Calculated properties

| formula | space group | case | functional | remark | result |
|---|---|---|---|---|---|
| SnSi7C8 | Cm | - | GFN1-xTB (tight binding) | - | calculated minimum direct band gap 2.350 eV |
| Al3BSb2As2 | Pmm2 | - | DFT (LDA) | - | volume 22.6 Å3/atom |
| In5ScN6 | P31m | - | GFN1-xTB (tight binding) | without LO-TO splitting | top zone-centre optical mode 543 cm⁻¹ |
| Be2PI | P3m1 | - | PBE+D3(BJ) | - | K0 41 GPa |
| Ta2NbC3 | I4/mmm | - | DFT (r2SCAN) | doubtful: it includes the strain energy of another functional's geometry | enthalpy of formation -0.72 eV atom⁻¹ |
| rock-salt TiN | Fm-3m | -1% uniaxial strain along [001] | GFN1-xTB (tight binding) | - | lowest optical phonon frequency at Γ (imaginary shown as negative) 274.6 cm⁻¹ |
| B2NP | P-6m2 | - | PET-MAD-S 1.6+D3(BJ) (machine-learned potential) | - | lowest optical phonon frequency at Γ (imaginary shown as negative) -145.1 cm⁻¹ |
| ZrTi3NbN5 | I4mm | - | rev-vdW-DF2 | - | calculated electronic band gap 0.00 eV |